Computed values

## BaAl2Ge2 (Pnma)
r2SCAN+SOC results
remark: The undoped crystal's own electrons and holes change the coefficient by 10 μV/K or more up to 10²⁰ per cm³ at 300 K, up to 10²⁰ at 600 K and up to 10²⁰ at 900 K, and the second set's often at heavier doping and lower temperature too. Those values, of which some even have their sign reversed, hang on the overlap, and on giving electrons and holes the same relaxation time. r2SCAN can close a real gap. HSE06 gives these bands no gap
intrinsic S at T = 300 K (DOS scattering model): -34 μV/K
intrinsic S at T = 600 K (DOS scattering model): -52 μV/K
intrinsic S at T = 900 K (DOS scattering model): -56 μV/K